With DFT-r2SCAN, we obtain for orthorhombic SrAuZn [Pnma] a first-neighbor distance r(Au–Zn) of 2.69 Å and a first-neighbor distance r(Sr–Zn) of 3.22 Å.
With DFT-r2SCAN, we obtain for CaYCuS3 [Cmcm] a first-neighbor distance r(Cu–S) of 2.31 Å, a first-neighbor distance r(Y–S) of 2.72 Å and a first-neighbor distance r(Ca–S) of 2.86 Å.
With DFT-r2SCAN, we obtain for Nb6C5O [C2/m] a first-neighbor distance r(Nb–C) of 2.09 Å and a first-neighbor distance r(Nb–O) of 2.38 Å.
Calculations on monoclinic CsAlThSe₄ [P2₁/m] with r²SCAN+rVV10 yield a first-neighbor distance r(Al–Se) of 2.34 Å, a first-neighbor distance r(Th–Se) of 2.91 Å and a first-neighbor distance r(Cs–Se) of 3.48 Å.